DFT results

Task: estimate the r2SCAN result for N on O's site next to a vacancy of O in monoclinic HfO2 in P21/c (remark: the host may rearrange around N_O–v_O(+7); N_O–v_O(+7) may not be converged; N_O(+5) may not be converged).
Answer: E_bind (positive means attraction) for (N(O)-V(O))^{7+} from N(O)^{5+} + V(O)^{2+} -1.18 eV